Q: What does PBEsol give for MnFePd (I4mm)?
A: The density of electronic states g(E) within roughly 0.4 eV on either side of the Fermi level is 1.185 states/eV per atom and the maximum atom-resolved spin moment is 2.580 μB.

Q: What does PW91 give for Sn$_{3}$Si$_{4}$C$_{5}$Ge$_{2}$ (No. 8) ((001) plane strained biaxially by -2.4%)?
A: The density of electronic states g(E) within roughly 0.4 eV on either side of the Fermi level is 0.162 states/eV per atom.

Task: estimate the PBEsol result for SnGeSi5C5 (Cm) (+2% biaxial strain in the (001) plane, other dimensions held).
Answer: density of electronic states g(E) within roughly 0.4 eV on either side of the Fermi level 0.162 states/eV per atom, E$_{strained}$ − E$_{unstrained}$ 8.566 meV atom⁻¹ and avg. in-plane stress (+ = tension) 3.914 GPa

Task: estimate the optB86b-vdW result for W$_{4}$As$_{3}$Te$_{2}$I$_{3}$ (No. 6) (at the lattice parameters of W$_{4}$As$_{3}$Te$_{2}$Br$_{3}$).
Answer: density of electronic states g(E) within roughly 0.4 eV on either side of the Fermi level 0.499 states/eV per atom

Task: estimate the revPBE result for HfNbO4 (I41/amd) ((100) biaxial strain, ε = +1.5%) (remark: doubtful: the average over energy may be far from the value at the Fermi level itself, and can even change the other way).
Answer: density of electronic states g(E) within roughly 0.4 eV on either side of the Fermi level 0.623 states/eV per atom

Task: estimate the PBE result for Ni3HgO4 (Pm-3n).
Answer: density of electronic states g(E) within roughly 0.4 eV on either side of the Fermi level 0.527 states/eV per atom, G$_{H}$ 62.44 GPa, E$_{Hill}$ 167.9 GPa, elastic stiffness c11 275.4 GPa, elastic stiffness c12 131.4 GPa and elastic stiffness c44 56.79 GPa

Task: estimate the PBE+D3(BJ) result for Cu$_{2}$SSe (No. 156) ((100) biaxial strain, ε$_{∥}$ = -3%, ε$_{⊥}$ = 0).
Answer: density of electronic states g(E) within roughly 0.4 eV on either side of the Fermi level 0.333 states/eV per atom

Task: estimate the PBEsol result for Pt$_{3}$PdSi$_{2}$ (No. 38) ((010) biaxial strain, ε$_{∥}$ = +2%, ε$_{⊥}$ = 0).
Answer: density of electronic states g(E) within roughly 0.4 eV on either side of the Fermi level 0.197 states/eV per atom, E$_{strained}$ − E$_{unstrained}$ 15.79 meV atom⁻¹ and avg. in-plane stress (+ = tension) 8.321 GPa

Q: What does PBE give for SnSi2 (C2/m) (-1% uniaxial strain along [001])?
A: The density of electronic states g(E) within roughly 0.4 eV on either side of the Fermi level is 0.142 states/eV per atom, the E$_{strained}$ − E$_{unstrained}$ is 0.773 meV atom⁻¹ and the longitudinal stress in uniaxial tension (+) or compression (−) is -0.886 GPa.

Task: estimate the PBEsol result for V$_{6}$PN$_{2}$ (No. 162) (ordered P-31m structure with 33% unlike-atom pairs).
Answer: density of electronic states g(E) within roughly 0.4 eV on either side of the Fermi level 0.775 states/eV per atom

Task: estimate the rev-vdW-DF2 result for ZrSi7C4Ge4 (P3m1).
Answer: density of electronic states g(E) within roughly 0.4 eV on either side of the Fermi level 0.304 states/eV per atom

Task: estimate the SCAN result for Hf$_{3}$CN$_{2}$ (No. 12) (ordered C2/m structure with 39% unlike-atom pairs).
Answer: density of electronic states g(E) within roughly 0.4 eV on either side of the Fermi level 0.237 states/eV per atom